## amorphous SiO2 surface with an OH density of 4.1 nm⁻², reaction O-H* + Ru(EtCp)2 → O-Ru(EtCp)* + EtCpH (Ru(EtCp)2 = bis(ethylcyclopentadienyl)ruthenium) at a full inhibitor layer of (diethylamino)trimethylsilane (bound by SiMe3(NEt2) + H* → SiC3H9* + C4H11N; 2.8 per nm²), less one molecule per cell,, 1.45 nm² cell, gas at 10 Pa
transition-state theory on optB88-vdW//r2SCAN+rVV10 results
remark: not checked against measurements; one patch of a glass that a learned potential made; the slab has a lower form; with estimated vibrations
log10 of the rate constant of desorption of the gaseous product in s⁻¹ (250 °C): 9.5

## amorphous HfO2 surface with an OH density of 6.7 nm⁻², reaction O-H* + ZnEt2 → O-ZnEt* + C2H6 (ZnEt2 = diethylzinc) at a full inhibitor layer of butanethiol (bound by BuSH + OH* → C4H9S* + H2O; 3.3 per nm²), less one molecule per cell,, 1.19 nm² cell, gas at 10 Pa
transition-state theory on r2SCAN+rVV10 results
remark: not checked against measurements; one patch of a glass that a learned potential made; with estimated vibrations
log10 of the rate constant of desorption of the gaseous product in s⁻¹ (250 °C): 11.9
log10 of the reaction probability per collision (250 °C): -3.0